First-principles data

r2SCAN+rVV10 run on O-covered Cu(111) at a coverage of 9.1 O atoms/nm², starting from the clean surface, reaction O(g) → O(surface), lateral cell area of 0.66 nm² (remark: this method missed its lab check; a rebuilt layer, which a real surface needn't reach) finished: avg. reaction energy, zero to current coverage = -4.54 eV
r2SCAN+rVV10 run on NiAl (110) surface, bare before adsorption, with 17.3 × 10¹⁴ N atoms/cm² adsorbed, reaction NH3(g) → N(surface) + 3/2 H2(g), lateral cell area of 0.92 nm² (remark: this method missed its lab check; a rebuilt layer, which a real surface needn't reach) finished: avg. reaction energy, zero to current coverage = 0.40 eV
HSE06//r2SCAN+rVV10 run on structurally rearranged, initially clean (001) face of monoclinic HfO2 that has adsorbed 8.5 HCl molecules per square nanometer, reaction HCl(g) → HCl(surface, split or whole), lateral cell area of 1.05 nm² (remark: not checked against measurements; a rebuilt layer, which a real surface needn't reach) finished: avg. reaction energy, zero to current coverage = -1.14 eV, mean reaction energy between 5.7 nm⁻² and this coverage = -0.61 eV
rev-vdW-DF2//r2SCAN+rVV10 run on AlN (10-10) surface, bare before adsorption, with 2.2 × 10¹⁴ Cl atoms/cm² adsorbed, reaction 1/2 Cl2(g) → Cl(surface), lateral cell area of 0.93 nm² (remark: not checked against measurements) finished: avg. reaction energy, zero to current coverage = -1.72 eV
rev-vdW-DF2//r2SCAN+rVV10 run on N-covered Ir(111) at a coverage of 5.2 N atoms/nm², starting from the clean surface, reaction N(g) → N(surface), lateral cell area of 0.76 nm² (remark: r2SCAN+rVV10 missed its lab check) finished: avg. reaction energy, zero to current coverage = -5.27 eV
RPBE//r2SCAN+rVV10 run on Ge(100) slab with O surface coverage of 12.5 atoms per square nanometre, built from the bare p(2×2) surface with buckled dimers, reaction O(g) → O(surface), lateral cell area of 1.28 nm² (remark: r2SCAN+rVV10 missed its lab check on metals; a rebuilt layer, which a real surface needn't reach) finished: avg. reaction energy, zero to current coverage = -5.21 eV
rev-vdW-DF2//r2SCAN+rVV10 run on initially bare anatase TiO2(101), after replacing 5.2 O per nm² by 2 Br each, reaction O(surface) + 2 HBr(g) → 2 Br(surface) + H2O(g), 1.16 nm² cell (remark: not checked against measurements; a rebuilt layer, which a real surface needn't reach) finished: avg. reaction energy, zero to current coverage = -0.51 eV, mean reaction energy between 3.4 nm⁻² and this coverage = -0.01 eV
rev-vdW-DF2//r2SCAN+rVV10 run on TiN (100) surface, bare before adsorption, with 11.2 × 10¹⁴ Cl atoms/cm² adsorbed, reaction 1/2 Cl2(g) → Cl(surface), lateral cell area of 0.71 nm² (remark: not checked against measurements; a rebuilt layer, which a real surface needn't reach) finished: avg. reaction energy, zero to current coverage = -1.79 eV, mean reaction energy between 8.4 nm⁻² and this coverage = -1.00 eV
HSE06//r2SCAN+rVV10 run on fluorinated α-Al2O3(0001) with a bridging F coverage of 15.3 per nm², in which 1.5 O per nm² have been replaced by 2 F each, reaction O(surface) + F2(g) → 2 F(surface) + 1/2 O2(g), lateral cell area of 1.37 nm² (remark: not checked against measurements; a rebuilt layer, which a real surface needn't reach) finished: avg. reaction energy, zero to current coverage = -3.27 eV
HSE06//r2SCAN+rVV10 run on hydroxylated wurtzite ZnO(0001) with 5.6 bridging OH per nm², after adsorbing 1.8 HF per nm², reaction HF(g) → HF(surface, split or whole), lateral cell area of 1.08 nm² (remark: not checked against measurements; a rebuilt layer, which a real surface needn't reach; the polar slab has an unscreened field) finished: avg. reaction energy, zero to current coverage = -1.64 eV, mean reaction energy between 0.9 nm⁻² and this coverage = -1.62 eV
rev-vdW-DF2//r2SCAN+rVV10 run on hydroxylated β-Ga2O3(010) (5.8 terminal and 5.8 bridging OH/nm²) after adsorption of 1.5 HCl/nm², reaction HCl(g) → HCl(surface, split or whole), lateral cell area of 1.37 nm² (remark: not checked against measurements) finished: avg. reaction energy, zero to current coverage = -1.40 eV, mean reaction energy between 0.7 nm⁻² and this coverage = -1.41 eV
HSE06//r2SCAN+rVV10 run on initially bare Si0.5Ge0.5(100), with buckled dimers (p(2×2)), after adsorbing 1.6 Br per nm², reaction HBr(g) → Br(surface) + 1/2 H2(g), 1.23 nm² cell (remark: r2SCAN+rVV10 missed its lab check on metals; one random arrangement of the alloy) finished: avg. reaction energy, zero to current coverage = -1.47 eV
rev-vdW-DF2//r2SCAN+rVV10 run on initially bare MgO(100), after adsorbing 5.7 HBr per nm², reaction HBr(g) → HBr(surface, split or whole), 1.41 nm² cell (remark: not checked against measurements; a rebuilt layer, which a real surface needn't reach) finished: avg. reaction energy, zero to current coverage = -1.17 eV, mean reaction energy between 2.8 nm⁻² and this coverage = -1.11 eV
RPBE//r2SCAN+rVV10 run on Si(100) slab with Br surface coverage of 13.5 atoms per square nanometre, built from the bare p(2×2) surface with buckled dimers, reaction Br(g) → Br(surface), lateral cell area of 1.18 nm² (remark: r2SCAN+rVV10 missed its lab check on metals; a rebuilt layer, which a real surface needn't reach) finished: avg. reaction energy, zero to current coverage = -2.33 eV
r2SCAN+rVV10 run on hydroxylated (0001) face of hexagonal-phase La2O3 in a rearranged configuration with OH, after adsorbing 5.0 molecules of HCl per square nanometer, reaction HCl(g) → HCl(surface, split or whole), lateral cell area of 1.20 nm² (remark: not checked against measurements; a rebuilt layer, which a real surface needn't reach) finished: avg. reaction energy, zero to current coverage = -1.98 eV, mean reaction energy between 3.3 nm⁻² and this coverage = -1.55 eV
RPBE//r2SCAN+rVV10 run on initially unmodified, bare monoclinic ZrO2(-111) in which 6.8 O per square nanometre have each given way to 2 F, reaction O(surface) + 2 HF(g) → 2 F(surface) + H2O(g), lateral cell area of 1.33 nm² (remark: not checked against measurements) finished: avg. reaction energy, zero to current coverage = -1.32 eV, mean reaction energy between 5.3 nm⁻² and this coverage = -0.79 eV
rev-vdW-DF2//r2SCAN+rVV10 run on initially bare Al(100), after adsorbing 6.3 O per nm², reaction H2O(g) → O(surface) + H2(g), 1.27 nm² cell (remark: r2SCAN+rVV10 missed its lab check; a rebuilt layer, which a real surface needn't reach) finished: avg. reaction energy, zero to current coverage = -2.29 eV
RPBE//r2SCAN+rVV10 run on β-Si3N4(0001) slab functionalized with F (6.0 nm⁻²) and NH (6.0 nm⁻²), with HF subsequently adsorbed at 5.3 nm⁻², reaction HF(g) → HF(surface, split or whole), lateral cell area of 1.50 nm² (remark: not checked against measurements; a rebuilt layer, which a real surface needn't reach) finished: avg. reaction energy, zero to current coverage = -0.71 eV, mean reaction energy between 4.0 nm⁻² and this coverage = -0.80 eV
r2SCAN+rVV10 run on InP (110) surface, bare before adsorption, with 5.4 × 10¹⁴ Cl atoms/cm² adsorbed, reaction Cl(g) → Cl(surface), lateral cell area of 1.47 nm² (remark: this method missed its lab check on metals; a rebuilt layer, which a real surface needn't reach) finished: avg. reaction energy, zero to current coverage = -3.29 eV
RPA@PBEsol//r2SCAN+rVV10 run on hydroxylated α-quartz SiO2(0001) (9.7 geminal silanols/nm²) after adsorption of 5.6 HCl/nm², reaction HCl(g) → HCl(surface, split or whole), lateral cell area of 1.44 nm² (remark: not checked against measurements) finished: avg. reaction energy, zero to current coverage = -0.13 eV
r2SCAN+rVV10 run on Br-covered Ru(0001) at a coverage of 1.3 Br atoms/nm², starting from the clean surface, reaction 1/2 Br2(g) → Br(surface), lateral cell area of 0.76 nm² (remark: this method missed its lab check) finished: avg. reaction energy, zero to current coverage = -2.75 eV
r2SCAN+rVV10 run on InGaZnO4 (amorphous, initially bare) after 2-for-1 substitution of Cl for O at 0.9 O sites per square nanometer, reaction O(surface) + 2 HCl(g) → 2 Cl(surface) + H2O(g), lateral cell area of 1.16 nm² (remark: not checked against measurements; one patch of a glass that a learned potential made) finished: avg. reaction energy, zero to current coverage = -3.05 eV
rev-vdW-DF2//r2SCAN+rVV10 run on F-covered Mo(110) at a coverage of 1.2 F atoms/nm², starting from the clean surface, reaction 1/2 F2(g) → F(surface), lateral cell area of 0.84 nm² (remark: r2SCAN+rVV10 missed its lab check) finished: avg. reaction energy, zero to current coverage = -4.01 eV